| Crystal | Symmetry | Case | Functional | Remark | Result |
|---|---|---|---|---|---|
| CaMg5Bi4 | P-3m1, no. 164 | - | Boltzmann equation in r2SCAN+rVV10 | - | share of the lattice thermal conductivity that is tunnelling between modes in r2SCAN with dispersion forces at 300 K 9.00 %; ratio of the best direction's lattice thermal conductivity to the worst's at 300 K by the Boltzmann equation in r2SCAN 1.13; lattice thermal conductivity in its worst direction at 300 K by the Boltzmann equation in r2SCAN 1.42 W/(m K); mean width of the phonons, as a share of their frequency, in r2SCAN with dispersion forces at 300 K 4.6 %; mean lattice thermal conductivity at 300 K by the Boltzmann equation in r2SCAN 1.48 W/(m K) |
| Sm2Au9Al3 | C2/c | (010) surface | r2SCAN | - | surface energy 1.13 J/m² |
| Na4ZnGa12P10 | I-43m | - | r2SCAN | - | volume 20.0 Å³ per atom |
| Y3As2Se (103) surface | Immm, no. 71 | - | r2SCAN | - | work function 2.93 eV |
| Bi2O2(C2O4) | I-42m, no. 121 | - | HSE06 | - | calculated least direct gap 3.68 eV |
| LiTl2ZnScTe4 | R3m, no. 160 | temperature: 600, bands: hse06, carriers: holes, doping: 19 | AMSET without the carriers' screening of phonons (r2SCAN's bands fitted to HSE06's, with spin-orbit coupling) | - | Seebeck coefficient with 10¹⁹ holes per cm³ at 600 K by AMSET 213 μV/K; peak power factor with holes at 600 K by AMSET 3.3 μW/(cm K²); peak power factor with holes at 600 K by AMSET along the best axis 4.8 μW/(cm K²); ratio of the best axis's peak power factor with holes at 600 K by AMSET to the worst axis's at that doping 1.9; peak figure of merit with holes at 600 K for an assumed lattice 0.17 |
| DyYO2S | P3m1, no. 156 | - | r2SCAN | 4f moments left out | net magnetic moment 0.00 μB per atom |
| NiAlSi | P4/nmm, no. 129 | - | r2SCAN | - | density 4.56 g/cm³; energy above competing phases 50 meV/atom; cohesive energy 4.78 eV/atom; states at Fermi level 0.31 per eV per atom |